Simulation summary

We ran rVV10 on Sn2Pb2S2TeSe in Pm and found that its cell volume per atom is 30.0 Å^3/atom.